compound  space group  case  theory  remark  ⁹¹Zr quadrupole coupling constant CQ [MHz]
monoclinic ZrO2  P21/c  C on O's site next to a vacancy of O, charge -1, spin 1/2, on the O site with 4 Zr at a mean 2.21 Å and the O site with 3 Zr at a mean 2.09 Å, about C1 symmetry, nucleus: Zr with 5 O at 2.07 to 2.32 Å and 1 C at 2.10 Å, 3.47 Å from the atom with the most spin  PBEsol on HSE06 geometries  not checked against measurements  44.0
HfZrO4 (HZO)  Pc, no. 7  vacancy on the hafnium sublattice (V_{Hf}), polar orthorhombic phase, Hf and Zr in alternate (001) planes, charge -1, spin 1/2, about C1 symmetry, nucleus: Zr with 7 O at 2.04 to 2.29 Å, 5.12 Å from the atom with the most spin  r2SCAN on HSE06 geometries  the state is in doubt; the sign means little, as η is near 1  26.9